{"formula": "Au2BiGaO4", "sg": "P-3m1", "xc": "DFT-r2SCAN", "energy of formation [eV per atom]": -0.89}
{"formula": "MoP", "sg": "P63/mmc", "xc": "rev-vdW-DF2", "remark": "doubtful: it includes the strain energy of another functional's geometry", "energy of formation [eV per atom]": -0.63}